When CsMgI3 [P63/mmc] is calculated with the static χ⁽²⁾, static, by perturbation theory, the static SHG coefficient d for parallel polarizations in the optimal direction is 0.00 pm/V and the powder d$_{eff}$ in the static limit is 0.00 pm/V.